{"formula": "hexagonal BN", "case": "complex formed by a nitrogen-on-boron antisite defect and a boron vacancy, at the measured lattice, charge 0, Cs symmetry, atom: the defect's N, with 3 N as neighbours", "xc": "r²SCAN", "single-atom (Einstein) wavenumber (stiffest axis, with all other atoms held) [cm-1]": 1223, "single-atom (Einstein) wavenumber (middle axis, with all other atoms held) [cm-1]": 939, "single-atom (Einstein) wavenumber (softest axis, with all other atoms held) [cm-1]": 615}
{"formula": "amorphous indium gallium zinc oxide with an atomic ratio of In:Ga:Zn = 2:1:3", "case": "11 O atoms (those within 4 Å of the defect) at an O vacancy (charge +2; the missing O was bonded to 2 In and 1 Zn; nearest metals Zn at 2.4 Å, Zn at 2.6 Å, In at 2.7 Å, In at 3.0 Å and In at 3.1 Å)", "xc": "r²SCAN", "remark": "not checked against measurements; a learned potential made the glass; without the cell's charged background, about 0.2 eV higher per unit of positive charge", "mean initial-state O 1s binding-energy shift (relative to the same atoms without the defect) [eV]": 0.11}
{"formula": "N dangling bond (backed by two Si) with added F near the interface of Si3N4 on the polar faces of GaN", "case": "depth 1.8 Å in a-Si3N4 from interface 2 with the N face (000-1) of GaN", "xc": "TASK", "remark": "one site in one model; a metastable level in HSE06; the glass itself may hold the carrier; a lower structure may be missing; a nearby site is lower; a lower state of another sort isn't counted; the carrier is trapped on other atoms nearby; the same calculation in HSE06 missed its lab check", "transition level above valence band of GaN (+1/0) [eV]": 0.57}
{"formula": "5-atom Pd cluster on the Al(111) surface", "case": "adsorbed without reacting with the surface", "xc": "r²SCAN+rVV10", "remark": "this method missed its lab check; a larger cell may hold a lower, longer shape; rests on an intact structure that is metastable against reacting with the surface", "energy of the heaped or upright form less the flat-lying form [eV]": 1.41}
{"formula": "Ge(100)-(2×1) with one OH and one H on each dimer (OH all on the same side of the row) and adsorbed HCOOH", "case": "adsorbed without dissociation, 0.78/nm²", "xc": "RPBE-D3//r²SCAN+rVV10", "remark": "not checked against measurements", "adsorption energy (negative if bound) [eV]": -0.70}
{"formula": "SiHCl2 adsorbed on Si-terminated tetragonal MoSi2(112) precovered with 2.4 (CH3)3CN per nm²", "case": "1.65 nm² cell", "xc": "optB88-vdW//rev-vdW-DF2", "remark": "the same calculation in rev-vdW-DF2 missed its lab check on clean surfaces; the layer rearranges into a higher form than its reference, and a lower one may exist", "formation energy (against HCl(g), SiH4(g) and H2(g)) [eV]": -2.28}
{"formula": "Mn-substituted SiGe (F-43m, Ge-site dopant fraction 6.25%, dopant concentration 1.5×10²¹ cm⁻³)", "case": "ordered alloy, neutral dopants in a periodic supercell, undoped r2SCAN lattice parameters, without SOC", "xc": "r²SCAN", "remark": "not checked against measurements; its carriers are neither clearly free nor bound; the valence band edge is ill-defined", "calculated mean energy of the majority-spin impurity band in the gap (above the valence band edge) [eV]": 0.27, "calculated bottom of the majority-spin impurity band in the gap (above the valence band edge) [eV]": -0.06, "calculated top of the majority-spin impurity band in the gap (above the valence band edge) [eV]": 0.81, "filling of the majority-spin impurity band in the gap [%]": 10, "share on Mn of the majority-spin impurity band in the gap [%]": 26, "share on Mn's neighbors of the majority-spin impurity band in the gap [%]": 25}
{"formula": "zinc-blende ZnS", "sg": "F-43m", "case": "Ti on Zn's site, in its lowest form at each charge", "xc": "DD-r²SCAN", "remark": "not checked against measurements", "relaxation volume (charge 0) [Å³]": 8.1, "slope of the formation energy with tensile biaxial strain in the (001) plane (charge 0) [meV/%]": -32, "slope of the formation energy with tensile strain under uniaxial stress along [110] (charge 0) [meV/%]": -17}
{"formula": "gaseous HfF4(C2H4)", "case": "name: (ethylene)tetrafluorohafnium", "xc": "G0W0@ωB97X-D3(BJ)//ωB97X-D3(BJ)", "remark": "not checked against measurements", "binding energy of occupied level 7 (counted from the highest, with levels of like energy grouped) [eV]": 16.0, "binding energy of occupied level 8 (counted from the highest, with levels of like energy grouped) [eV]": 16.2, "binding energy of occupied level 9 (counted from the highest, with levels of like energy grouped) [eV]": 17.6, "binding energy of occupied level 10 (counted from the highest, with levels of like energy grouped) [eV]": 20.8, "binding energy of occupied level 11 (counted from the highest, with levels of like energy grouped) [eV]": 25.9, "binding energy of occupied level 12 (counted from the highest, with levels of like energy grouped) [eV]": 35.9}
{"formula": "amorphous In-Ga oxide (In:Ga = 1:2)", "case": "O atom (bonded to 2 In and 1 Ga; 2.93 Å from the defect) at an O vacancy with two H 3.5 and 4.1 Å away (charge 0; as two H on metals; the missing O was bonded to 1 In and 2 Ga; the metals nearest to the vacant site are Ga at 2.0 Å, In at 2.0 Å, Ga at 2.3 Å, In at 3.0 Å and In at 3.5 Å)", "xc": "r²SCAN", "remark": "not checked against measurements; a learned potential made the glass; with the core hole its sign may differ", "initial-state O 1s binding-energy shift (relative to its element's mean in the defect-free film) [eV]": 0.00, "initial-state O 1s binding-energy shift (relative to the same atom without the defect) [eV]": -0.27}
{"formula": "adsorbed O3 on bare Au(111)", "case": "adsorbed without dissociation, 0.86/nm²", "xc": "r²SCAN+rVV10", "remark": "the real surface's reconstruction is left out", "shortest bond from adsorbate O to surface Au [Å]": 2.19, "largest change in O-O bond length on adsorption [Å]": 0.132}
{"formula": "amorphous Ga-Zn-O with Ga:Zn = 1:5", "case": "Zn atom (bonded to 4 O at 1.93 to 2.12 Å), defect-free, melt-quenched sample 4", "xc": "r²SCAN", "remark": "such values missed their lab check; a learned potential made the glass", "quadrupole coupling C_Q of ⁶⁷Zn [MHz]": 18.6, "field-gradient asymmetry η": 0.69}
{"formula": "amorphous In-Zn-O with In:Zn = 5:1", "case": "O atom (bonded to 4 In; 3.71 Å from the defect) at an O vacancy (charge 0; the missing O was bonded to 2 In and 1 Zn; nearest metals In at 1.2 Å, In at 2.1 Å, Zn at 2.2 Å, Zn at 3.1 Å and In at 3.4 Å)", "xc": "r²SCAN", "remark": "not checked against measurements; a learned potential made the glass; with the core hole its sign may differ", "initial-state O 1s binding-energy shift (relative to its element's mean in the defect-free film) [eV]": -0.25, "initial-state O 1s binding-energy shift (relative to the same atom without the defect) [eV]": 0.09}
{"formula": "diffusion of the Ni vacancy along the coincidence interface of NiAl(110) with O-terminated α-quartz SiO2(0001)", "case": "commensurate 15:8 interface supercell, rotated 30°, SiO2 strained 2.9%/0.8%", "xc": "r²SCAN", "remark": "this method missed its lab check; an idealized interface", "segregation energy from the same defect in bulk NiAl (negative if bound) [eV]": -1.12}
{"formula": "unsupported 6-cation-layer (010) slab cleaved from ferroelectric o-ZrO2 (Pca21)", "case": "clean 2×1 slab, polar direction c, 1 V_O and 2 substitutional La on Zr sites per 54 Å² cell, dopants in cation layer 1 (surface)", "xc": "PBEsol on r²SCAN+rVV10 geometries", "remark": "not checked against measurements; includes a lasting rearrangement of the host", "solution energy (taking up hexagonal La2O3 and giving off monoclinic ZrO2) [eV per La]": -0.497, "change on doping in the vacuum-level step (face near the dopants minus far face) [eV]": -1.92}
{"formula": "free-standing wurtzite (P6_3mc) ZnO(0001) slab with 7 cation layers", "case": "2×2 cell, with 2 × (OH⁻ added on the positive face and H⁺ added on the negative face), doped with 2 N for O and 1 O vacancy per 36 Å² cell, dopants in the middle layers", "xc": "r²SCAN+rVV10", "remark": "not checked against measurements; unsure, as the film's gap is nearly or fully closed in r2SCAN+rVV10", "solution energy (taking up NH3 and giving off H2O) [eV per N]": 3.190}